First-principles data

HSE06 + spin-orbit coupling run on SrZn2As2 in P-3m1, p-type conduction finished: Seebeck coefficient at 300 K (doping 1e+18 per cm³) = 348 μV/K, Seebeck coefficient at 300 K (doping 1e+19 per cm³) = 184 μV/K, Seebeck coefficient at 300 K (doping 1e+20 per cm³) = 77 μV/K
HSE06 + spin-orbit coupling run on palmierite-type strontium phosphate, p-type conduction finished: Seebeck coefficient at 300 K (doping 1e+18 per cm³) = 693 μV/K, Seebeck coefficient at 300 K (doping 1e+19 per cm³) = 495 μV/K, Seebeck coefficient at 300 K (doping 1e+20 per cm³) = 300 μV/K, Seebeck coefficient at 300 K (doping 1e+21 per cm³) = 126 μV/K
r²SCAN + spin-orbit coupling run on BaGa4O7 in C2/c, p-type conduction finished: Seebeck coefficient at 300 K (doping 1e+18 per cm³) = 688 μV/K, Seebeck coefficient at 300 K (doping 1e+19 per cm³) = 490 μV/K, Seebeck coefficient at 300 K (doping 1e+20 per cm³) = 289 μV/K, Seebeck coefficient at 300 K (doping 1e+21 per cm³) = 74 μV/K
HSE06 + spin-orbit coupling run on WSe2 in P-6m2, electrons finished: Seebeck coefficient at 300 K (doping 1e+18 per cm³) = -501 μV/K, Seebeck coefficient at 300 K (doping 1e+19 per cm³) = -305 μV/K, Seebeck coefficient at 300 K (doping 1e+20 per cm³) = -137 μV/K, Seebeck coefficient at 300 K (doping 1e+21 per cm³) = -68 μV/K
r²SCAN + spin-orbit coupling run on La6MgGe2S14 in P3, mobile electrons finished: Seebeck coefficient at 300 K (doping 1e+18 per cm³) = -563 μV/K, Seebeck coefficient at 300 K (doping 1e+19 per cm³) = -366 μV/K, Seebeck coefficient at 300 K (doping 1e+20 per cm³) = -180 μV/K, Seebeck coefficient at 300 K (doping 1e+21 per cm³) = -64 μV/K
r²SCAN + spin-orbit coupling run on cubic Ba2BiTaO6, p-type conduction finished: Seebeck coefficient at 300 K (doping 1e+18 per cm³) = 481 μV/K, Seebeck coefficient at 300 K (doping 1e+19 per cm³) = 286 μV/K, Seebeck coefficient at 300 K (doping 1e+20 per cm³) = 116 μV/K, Seebeck coefficient at 300 K (doping 1e+21 per cm³) = 37 μV/K
HSE06 + spin-orbit coupling run on LaOS in Cmce, electrons finished: Seebeck coefficient at 300 K (doping 1e+18 per cm³) = -678 μV/K, Seebeck coefficient at 300 K (doping 1e+19 per cm³) = -481 μV/K, Seebeck coefficient at 300 K (doping 1e+20 per cm³) = -287 μV/K, Seebeck coefficient at 300 K (doping 1e+21 per cm³) = -116 μV/K
r²SCAN + spin-orbit coupling run on Be2Si2AsP3 in C2, electrons finished: Seebeck coefficient at 300 K (doping 1e+18 per cm³) = -390 μV/K, Seebeck coefficient at 300 K (doping 1e+19 per cm³) = -208 μV/K, Seebeck coefficient at 300 K (doping 1e+20 per cm³) = -96 μV/K, Seebeck coefficient at 300 K (doping 1e+21 per cm³) = -37 μV/K
HSE06 + spin-orbit coupling run on CuHgInTe3 in Cm, mobile electrons finished: Seebeck coefficient at 300 K (doping 1e+18 per cm³) = -124 μV/K, Seebeck coefficient at 300 K (doping 1e+19 per cm³) = -45 μV/K
r²SCAN + spin-orbit coupling run on BaAg2Se2 in P-3m1, p-type conduction (remark: The undoped crystal's own electrons and holes change the coefficient by 10 μV/K or more up to 10¹⁸ per cm³ at 900 K, and the second set's often at heavier doping and lower temperature too. Those values hang on the gap, and on giving electrons and holes the same relaxation time. r2SCAN usually makes a gap too narrow. HSE06 gives these bands a gap of 1.50 eV) finished: Seebeck coefficient at 300 K (doping 1e+18 per cm³) = 433 μV/K, Seebeck coefficient at 300 K (doping 1e+19 per cm³) = 252 μV/K, Seebeck coefficient at 300 K (doping 1e+20 per cm³) = 130 μV/K, Seebeck coefficient at 300 K (doping 1e+21 per cm³) = 64 μV/K
r²SCAN + spin-orbit coupling run on Li2In2SiS6 in Cc, mobile electrons finished: Seebeck coefficient at 300 K (doping 1e+18 per cm³) = -383 μV/K, Seebeck coefficient at 300 K (doping 1e+19 per cm³) = -195 μV/K, Seebeck coefficient at 300 K (doping 1e+20 per cm³) = -63 μV/K
HSE06 run on dysprosium arsenate in I41/amd, mobile electrons finished: Seebeck coefficient at 300 K (doping 1e+18 per cm³) = -389 μV/K, Seebeck coefficient at 300 K (doping 1e+19 per cm³) = -200 μV/K, Seebeck coefficient at 300 K (doping 1e+20 per cm³) = -62 μV/K
HSE06 + spin-orbit coupling run on karrooite (magnesium dititanate) in Cmcm, p-type conduction finished: Seebeck coefficient at 300 K (doping 1e+18 per cm³) = 625 μV/K, Seebeck coefficient at 300 K (doping 1e+19 per cm³) = 429 μV/K, Seebeck coefficient at 300 K (doping 1e+20 per cm³) = 248 μV/K, Seebeck coefficient at 300 K (doping 1e+21 per cm³) = 135 μV/K
r²SCAN + spin-orbit coupling run on claudetite II (As2O3) in P21/c, holes finished: Seebeck coefficient at 300 K (doping 1e+18 per cm³) = 563 μV/K, Seebeck coefficient at 300 K (doping 1e+19 per cm³) = 366 μV/K, Seebeck coefficient at 300 K (doping 1e+20 per cm³) = 181 μV/K, Seebeck coefficient at 300 K (doping 1e+21 per cm³) = 52 μV/K
HSE06 + spin-orbit coupling run on strontium zinc oxide in P3121, mobile electrons finished: Seebeck coefficient at 300 K (doping 1e+18 per cm³) = -368 μV/K, Seebeck coefficient at 300 K (doping 1e+19 per cm³) = -181 μV/K, Seebeck coefficient at 300 K (doping 1e+20 per cm³) = -53 μV/K
r²SCAN + spin-orbit coupling run on LiBa2AlS4 in P21/m, p-type conduction finished: Seebeck coefficient at 300 K (doping 1e+18 per cm³) = 570 μV/K, Seebeck coefficient at 300 K (doping 1e+19 per cm³) = 373 μV/K, Seebeck coefficient at 300 K (doping 1e+20 per cm³) = 188 μV/K, Seebeck coefficient at 300 K (doping 1e+21 per cm³) = 46 μV/K